The reaction [C2H3O2]* + HfCp2Me2 → Me* + [C2H3O2]Hf(C5H5)2Me* (HfCp2Me2 = bis(cyclopentadienyl)dimethylhafnium) at a full inhibitor layer of acetic acid (bound by AcOH + OH* → C2H3O2* + H2O; 6.7 per nm²), less one molecule per cell, on amorphous HfO2 with 6.7 OH/nm² (10 Pa gas pressure, 1.19 nm² cell) was studied in transition-state theory on r2SCAN+rVV10 (remark: not checked against measurements; an unconfirmed saddle; one patch of a glass that a learned potential made; the product can fall back, so it assumes a further step that takes 1 s; with estimated vibrations), where its log10 of the net rate per site in s⁻¹, ignoring competing reactions (150 °C) equals -22.5, its log10 of the net rate per site in s⁻¹, ignoring competing reactions (250 °C) equals -21.1 and its log10 of the net rate per site in s⁻¹, ignoring competing reactions (350 °C) equals -20.2.
Within DFT-r2SCAN, Zn+Hf co-substituted rocksalt GaN (cation-site fractions: 25% Zn, 25% Hf) (fully relaxed Ga24Zn12Hf12N48 supercell, one special quasi-random structure) (remark: the same calculation in r2SCAN+rVV10 missed its lab check) is found to have an energy relative to the wurtzite phase of 409.9 meV per formula unit.
Within rev-vdW-DF2, a 2-atom Cu cluster on monolayer WS2 (unreacted with the surface) (remark: the same calculation in r2SCAN+rVV10 missed its lab check) is found to have an energy of the heaped or upright form less the flat-lying form of -0.19 eV.
Within ωB97M-V/C-PCM//B3LYP-D4, the aqueous In–P oxidation reaction between Br2 and the In(OH)2(H2O)–PH2 molecular cluster model of InP (3 further explicit waters, etchant at 1 mol/L) (remark: this method missed its lab check; includes the metal's uptake of water; the metal may hold too few waters) is found to have a Gibbs energy of the reactant complex relative to the separated reactants (25 °C) of -2.2 kJ/mol and a Gibbs energy of the product complex relative to the separated reactants (25 °C) of -317.6 kJ/mol.
SiBr2N(CH3)2(ads) on Si-terminated WSi2(112), tetragonal phase was studied in r2SCAN+rVV10//rev-vdW-DF2 (remark: the same calculation in rev-vdW-DF2 missed its lab check), where its formation energy (against CH4(g), NH3(g), SiH4(g), HBr(g) and H2(g)) equals -2.03 eV.
Within RPBE//rev-vdW-DF2, Al–Cl bond scission in Al(Me-amd)Cl2* yielding Al(Me-amd)Cl* + Cl* on the Al/Sc termination of Al3Sc(111) (Me-amd: N,N'-dimethylacetamidinate) (remark: this method puts whole depositions too far uphill; a pose with a barely broken bond is lower) is found to have a reaction energy (each species adsorbed separately) of -0.50 eV.
CF3C2H4SH adsorbed on amorphous SiO2 with 4.1 OH per nm² (1.45 nm² cell) was studied in transition-state theory on ωB97M-V//r2SCAN+rVV10 (remark: not checked against measurements; one patch of a glass that a learned potential made; the slab has a lower form), where its Arrhenius activation energy of molecular desorption (250 °C) equals 0.73 eV, its log10 of the rate constant of molecular desorption in s⁻¹ (150 °C) equals 8.7, its log10 of the rate constant of molecular desorption in s⁻¹ (250 °C) equals 10.4, its log10 of the rate constant of molecular desorption in s⁻¹ (350 °C) equals 11.5 and its log10 of the rate constant of molecular desorption in s⁻¹ (450 °C) equals 12.2.
A complex of H in an interstitial position and Si on the Zr site in baddeleyite (zirconium(IV) oxide) (charge -1, C1 symmetry, local vibrational mode: the highest of 6, mainly a stretch of Si-H) was studied in PBEsol at r2SCAN's lattice, where its harmonic wavenumber equals 2562 cm-1.
Within optB88-vdW//rev-vdW-DF2, Al-terminated Al3Ta(110) with an adlayer of Cl atoms (simulation cell of 1.4 nm² in the surface plane) (remark: not checked against measurements; lies above a mixture of thinner and denser layers in rev-vdW-DF2) is found to have a mean formation energy per adsorbate (5.7 per nm², against Cl2(g)) of -2.31 eV.
TaBe3 (R-3m) (cell and coordinates from the r²SCAN meta-GGA) was studied in r2SCAN + Boltzmann transport with a constant mean free path (remark: not checked against measurements), where its transverse orbital magnetoresistance Δρ/ρ (averaged over three axes, with field times mean free path at 100 T nm) equals 1.8 %, its transverse orbital magnetoresistance Δρ/ρ (averaged over three axes, with field times mean free path at 1000 T nm) equals 53 %, its longitudinal orbital magnetoresistance Δρ/ρ (averaged over three axes, with field times mean free path at 100 T nm) equals 1.0 % and its longitudinal orbital magnetoresistance Δρ/ρ (averaged over three axes, with field times mean free path at 1000 T nm) equals 26 %.
gaseous [GaF]2 was studied in PBE0-D3(BJ), where its dipole moment equals 0.00 D, its HOMO energy equals -7.02 eV, its computed HOMO-LUMO gap equals 5.69 eV, its zero-point energy equals 9.5 kJ/mol, its standard entropy at 298 K equals 322 J/(mol K) and its harmonic wavenumber of the strongest infrared band equals 370 cm-1.
Within r2SCAN+rVV10, a surface O atom (bonded to H and Zn, and to Zr of the adsorbate; donating an H bond to O; 0.5 Å above the adsorbate-free surface's top heavy atom) beside the adsorbed product of the step O-H* + Zr(NMe2)4 → O-Zr(NMe2)3* + HNMe2 on hydroxylated wurtzite ZnO(0001) surface with 5.6 OH per nm² in bridge sites (0.92 nm⁻² coverage) (remark: the slab has an unscreened polarization field; the product may have lower forms) is found to have a bond length O-H of 0.99 Å, a bond length O-Zn of 1.99 Å, a bond length O-Zr (to the adsorbate) of 2.08 Å and a hydrogen-bond length from H to its acceptor (donated to O) of 1.73 Å.
The reaction [C2H5O]* + Hf(OtBu)4 → OtBu* + [C2H5O]Hf(OtBu)3 (Hf(OtBu)4 = tetrakis(tert-butoxo)hafnium) at a full inhibitor layer of ethanol (bound by EtOH → C2H5O* + ½ H2; 5.7 per nm²) on clean Ru(0001) surface (10 Pa gas pressure, 1.57 nm² cell) was studied in transition-state theory on rev-vdW-DF2//r2SCAN+rVV10 (remark: not checked against measurements; from a constrained structure, not a true saddle; with estimated vibrations), where its log10 of the rate constant of the reaction from the adsorbed state in s⁻¹ (250 °C) equals -28.7.
gaseous Ru(CO)(N2) (name: carbonyl(dinitrogen)ruthenium) was studied in r2SCAN-D4//ωB97X-D3(BJ) (remark: the singlet is spin-contaminated, so the true gap is probably about twice this), where its electronic energy of the singlet relative to the triplet equals 0.37 eV.
Within r2SCAN+rVV10, sphalerite-structure AlN:(Ca,Hf) with 16.7 at.% Ca and 16.7 at.% Hf relative to all cations (fully relaxed Al32Ca8Hf8N48 supercell, one special quasi-random structure) is found to have a mean Bader charge of Al of 2.48 e, a mean Bader charge of Hf of 2.28 e, a mean Bader charge of Ca of 1.43 e and a mean Bader charge of N of -2.27 e.
the dissociation of an isolated HfCl3(OAc) molecule into HfCl2(OAc) and Cl⁻ upon capture of a free electron was studied in ωB97M-V//ωB97X-D3(BJ) (remark: not checked against measurements), where its thermochemical threshold energy at 0 K equals 1.62 eV.
SrPdGa3 (Cmcm) (relaxed using the r2SCAN functional, c the shortest axis and b the longest) was studied in r2SCAN+SOC + Boltzmann transport with a constant mean free path (remark: the same calculation in r2SCAN missed its lab check; a component's sign depends on the scattering that is assumed), where its ordinary weak-field Hall coefficient at 295 K (negative if electron-like) (field along a) equals -0.217 ×10⁻¹⁰ m³/C, its ordinary weak-field Hall coefficient at 295 K (negative if electron-like) (field along b) equals 0.478 ×10⁻¹⁰ m³/C, its ordinary weak-field Hall coefficient at 295 K (negative if electron-like) (field along c) equals -5.42 ×10⁻¹⁰ m³/C and its ordinary weak-field Hall coefficient at 295 K (negative if electron-like) (averaged over directions) equals -1.72 ×10⁻¹⁰ m³/C.
the O-site F dopant in a-InGaZnO4 (mean for 4 sites with 3 indium and 1 zinc next to the oxygen being replaced) was studied in DFT-HSE06 (remark: a learned potential made the glass; not checked against measurements), where its reaction energy of filling the O vacancy (negative if favourable) (from ½F2, charge 0 when empty and +1 when filled, Fermi level at the conduction band minimum) equals -3.94 eV and its reaction energy of filling the O vacancy (negative if favourable) (from ½F2, charge +2 when empty and +1 when filled, Fermi level at the conduction band minimum) equals -4.88 eV.
the reaction CN* → C* + N* on N/Ti-terminated TiN(100) was studied in rev-vdW-DF2 (remark: not checked against measurements), where its reaction energy (each species adsorbed separately) equals 2.72 eV.
one F atom on free-standing pristine monolayer 1H-WS2 (at the transition state for passing through) was studied in r2SCAN+rVV10, where its deformation energy of the sheet equals 2.11 eV and its net spin moment equals 1 μB.
the gas-phase reaction Hf(NMe2)3(OEt) → HfH(NMe2)3 + MeCHO was studied in r2SCAN-D4//PBE0-D3(BJ) (remark: not checked against measurements; the saddle lies below the separated products; a lower saddle may have been missed), where its activation enthalpy at 298 K (one step) equals 207.8 kJ/mol.
Within a collision-limit estimate on ωB97M(2)//PBE0-D3(BJ), the gas-phase reaction Li(thd) → Li + thd (thd: 2,2,6,6-tetramethyl-3,5-heptanedionato) (remark: not checked against measurements) is found to have a log10 of an upper bound on the high-pressure rate constant in s⁻¹ (200 °C) of -35.4, a log10 of an upper bound on the high-pressure rate constant in s⁻¹ (300 °C) of -26.0 and a log10 of an upper bound on the high-pressure rate constant in s⁻¹ (400 °C) of -19.5.
the transition state for N diffusion into Al-terminated RuAl(100) (the most weakly bound atom of an adsorbed layer of 9.8 N atoms/nm² (7 per cell), with the others left on the surface, between its most stable site up to 2.15 Å deep and that 2.15 to 4.3 Å deep) was studied in rev-vdW-DF2 (remark: the saddle leads to a state with another adatom moved), where its vibrational frequency of N in the fixed host (lower of two modes across the path) equals 422 cm⁻¹ and its vibrational frequency of N in the fixed host (higher of two modes across the path) equals 833 cm⁻¹.
Within ωB97M-V/SMD//B3LYP-D4, the aqueous oxidation of the Si-Si bond of SiH2(OH)-SiH(SiH3)2 (a cluster model of silicon) by H2O2 (3 further explicit waters, etchant at 1 mol/L, multistep oxidation) (remark: this method missed its lab check; the change with temperature is unreliable) is found to have a Gibbs energy barrier at 80 °C (largest rise from the reactants or any minimum reached first) of 102.0 kJ/mol and a log10 of the Eyring rate per bond in s⁻¹ (80 °C, 1 mol/L of etchant) of -2.2.